1. OH-terminated α-cristobalite SiO$_2$(101) with 4.9 single Si-OH groups per nm², band of the Si-O stretch of O bonded to Hf and Si (mixed with the Hf-O stretch of O bonded to Hf and Si; one mode per cell) at the reacting site after the step O-Hf(C5H5)2Cl* + H2O → O-Hf(C5H5)2(OH)* + HCl (earlier: HfCp2Cl2 binds at O-H and loses Cl as HCl), 1.6 nm² cell: GGA-PBEsol (remark: such values missed their lab check in r2SCAN+rVV10; another conformer than in r2SCAN+rVV10; the product may have lower forms) harmonic wavenumber 1052 cm-1
2. a-InZnO (In:Zn = 1:3), Zn atom (bonded to 4 O; 3.52 Å from the defect) at interstitial H (charge -1; as H on metal; nearest metals Zn at 1.6 Å, Zn at 1.7 Å, In at 3.0 Å, Zn at 3.0 Å and In at 3.1 Å): LAK on r²SCAN geometries (remark: such values missed their lab check; a learned potential made the glass; the structure isn't a minimum in HSE06; usually not the lowest form at this charge; the sign means little, as η is near 1) quadrupole coupling C_Q of ⁶⁷Zn -25.6 MHz
3. amorphous In-Zn oxide (In:Zn = 1:1), O atom (bonded to 2 In and 2 Zn at 1.97 to 2.25 Å), defect-free, quenched sample 6: LAK on r²SCAN geometries (remark: such values missed their lab check; a learned potential made the glass) quadrupole coupling C_Q of ¹⁷O -1.36 MHz
4. bare tungsten (110) substrate, band of the antisymmetric C-H stretch of CH3 bonded to C (2 modes per cell) at the reacting site after the step EtSH → SEt* + H* (EtSH dissociates at a bond to H), 1.1 nm² cell: GGA-PBEsol (remark: the product may have lower forms) mean length of the stretching bonds 1.104 Å
5. a Si dangling bond (backed by two Si and one O) near the interface of Al2O3 on Si(001), 0.6 Å into the Si from interface 1, the upper (001) face of Si against Al2O3, total charge -1, reaction: Si-H → H in one of that atom's back bonds: HISS (remark: one path at one site in one model; a carrier stays in the bands, so the reacting atoms have another charge; the same calculation in HSE06 missed its lab check) forward barrier 2.27 eV, reverse barrier 0.14 eV, reaction energy (final less initial state) 2.13 eV
6. Si–H oxidation in SiH(SiH$_3$)$_2$–H (Si cluster model) by H$_2$O$_2$(aq), no further explicit waters, etchant at 1 mol/L, one-step oxidation: DLPNO-CCSD(T)/CBS//B3LYP-D4 plus ωB97M-V/SMD solvation (remark: this method missed its lab check; another saddle is lower in this method) Gibbs energy barrier at 25 °C (largest rise from the reactants or any minimum reached first) 178.3 kJ/mol, log10 of the Eyring rate per bond in s⁻¹ (25 °C, 1 mol/L of etchant) -18.4
7. Si(100)-(2×1):H,NH$_2$ with one of each on every dimer and all NH$_2$ along the same edge of the row, C atom (in CHF2; bonded to H and 2 F, and to N of the surface) of reacted CF2 (turned into CHF2 (with H from the slab, on N)), coverage 0.85 per nm²: HSE06 ΔSCF on r²SCAN+rVV10 geometries (remark: other products may be lower; less sure, as electrons probably drifted into a level that the hole pulls down) core-level C 1s binding energy (from the vacuum level of the adsorbate-free surface, calibrated to one measured line) 294.72 eV
8. reaction Si2H6* → SiH3SiH2* + H* on Si-terminated IrSi(011) (axes b < a < c) precovered with 2.5 CH2CHCH2 per nm², 1.57 nm² cell: rev-vdW-DF2 (remark: this method missed its lab check on clean surfaces' barriers; the saddle has no imaginary mode on a rigid slab; the saddle is mainly another motion than the bond's breaking; it binds differently on the clean surface) energy of the transition state less that on the clean surface, both relative to the gas 0.05 eV
9. RuOF$_4$(a) → RuOF$_3$(a) + F(a) on the Ru(0001) surface with a preadsorbed oxygen density of 9.8 atoms/nm², 1.02 nm² cell: harmonic transition-state theory on r²SCAN+rVV10//rev-vdW-DF2 (remark: the same calculation in rev-vdW-DF2 missed its lab check on clean surfaces' barriers; the barrier may be too high, as the path starts above the reactants' lowest state; the layer rearranges into a higher form than its reference, and a lower one may exist; the path may rise further; only an estimate, as no saddle converged; may be too fast, as any rise to the separated fragments isn't counted) log10 of the reaction probability per collision from the gas (300 °C, if the layer doesn't block it) 0.0
10. TaSi$_2$ in P6$_2$22, No. 180, Re diffusion by exchange with a vacancy, on Ta's site, paired with a vacancy of Ta, rich limits set by the pure elements or spontaneous vacancies, ignoring other compounds: r²SCAN (remark: this method missed its lab check; an upper bound; diffusion in real samples may be far faster) activation energy of diffusion with equilibrium vacancies (Ta-rich) 8.99 eV, activation energy of diffusion with equilibrium vacancies (Si-rich) 7.61 eV
11. atomic boron adsorbed on rhodium (111) with boron preadsorbed at 23.5 atoms/nm², 1.57 nm² cell: rev-vdW-DF2 (remark: this method missed its lab check on clean surfaces; the surface itself rearranges; the layer has a lower arrangement that the search missed; the search may have missed a lower arrangement of the layer) formation energy (against BH3(g) and H2(g)) -1.53 eV
12. HfO$_2$ in Pca2$_1$, No. 29, $\mathrm{Mg_{Hf}}$–$\mathrm{Ta_{Hf}}$ complex, charge -2, spin 1/2, about C1 symmetry, nucleus: Hf with 7 O at 2.05 to 2.25 Å, 3.56 Å from the atom with the most spin: PBEsol on HSE06 geometries (remark: the electron may be partly the host's own) net spin on the atom (in its Voronoi cell) 0.005 electrons